Simulation summary

r2SCAN+rVV10 run on MgMnTe2 (space group #115) finished: total magnetic moment per atom = 0.00 μB per atom
r2SCANh run on CaHg7Zn24S32 (space group #8) finished: total magnetic moment per atom = 0.00 μB per atom
r2SCAN+rVV10 run on rock-salt CaSe (space group Fm-3m) finished: total magnetic moment per atom = 0.00 μB per atom
r2SCAN+rVV10 run on Rb2MgSnTe4 (space group #121) finished: total magnetic moment per atom = 0.00 μB per atom